Computed values

Formula & Space group & Functional & Net magnetic moment [μB per atom] \\
\hline
Bi₂Sc₃SbO₁₂ & P2/c, No. 13 & r2SCAN+rVV10 & 0.00 \\
SnOF₂ & C2/c, No. 15 & r2SCAN+rVV10 & 0.00 \\
NaNb₄W₂Bi & P4/nmm, No. 129 & r2SCAN+rVV10 & 0.00 \\
Zr₃Be₂Pb₂Si₂ & P3̄m1, No. 164 & DFT (r2SCAN) & 0.00 \\